* clean Ru(0001) surface, reaction C2H3O2* → C2H3O* + O* at a full inhibitor layer of acetic acid (bound by AcOH → C2H3O2* + ½ H2; 7.6 per nm²), 1.57 nm² surface unit cell: r2SCAN+rVV10 (remark: this method missed its lab check on layers' densities and losses; other bonds change too; the products may lie far above their lowest places) ΔE_rxn (adsorbed products) 2.07 eV
* elementary step *Mo(acac)2 → *Mo(acac) + *acac on the Mo(321) facet, acac: acetylacetonate: optB88-vdW//rev-vdW-DF2 (remark: this method puts whole depositions too far uphill) energy of reaction with all species adsorbed separately -0.74 eV